{"compound": "fluorite-type Ga2Au", "method": "r2SCAN0", "elastic constant C33 [GPa]": 117, "elastic constant C44 [GPa]": 43.3, "elastic constant C66 [GPa]": 43.3}
{"compound": "La5Si3", "space_group": "I4/mcm", "method": "HSE", "net moment [μB per atom]": 0.02}